Calculated properties

thermal ALD process Ni(CH2CHCH2)(C5H5) → SiH3Cl for NiSi on NiSi(010) with mixed Ni/Si termination, axes b < a < c, doses: 10 Pa for 2 s then 100 Pa for 10 s, with 5 s purges | a mean-field microkinetic model on r2SCAN+rVV10//rev-vdW-DF2 (worse than guessing on published processes) (remark: this model missed its lab check; growth from the precursor alone may be false; the precursor already loosens a ligand as it lands; the model has no sink for the precursor's carbon, so any that stays limits growth; some by-products' volatility is assumed; saturation is unsure, as dense layers rebuild the surface; self-limited growth, off the film's composition, with solid SiC favoured) | net Ni growth per cycle (100 °C) 3.3 atoms/nm² | net Si growth per cycle (100 °C) 5.0 atoms/nm² | net Ni growth per cycle (300 °C) 0.17 atoms/nm² | net Si growth per cycle (300 °C) 0.33 atoms/nm²
Ni deposited on Ni(111) by thermal ALD, precursor Ni(dmap)2, co-reactant H2O2, doses: 10 Pa for 2 s then 100 Pa for 10 s, with 5 s purges, dmap: 1-dimethylamino-2-propoxide | a mean-field microkinetic model on rev-vdW-DF2 (worse than guessing on published processes) (remark: this model missed its lab check; may miss an oxide, with no Hubbard U; the model has no sink for the precursor's carbon, so any that stays limits growth; unlimited, CVD-like growth from an endless supply of gas, with solid C favoured) | net Ni growth per cycle (300 °C) 42 atoms/nm² | net Ni growth per cycle (400 °C) 70 atoms/nm²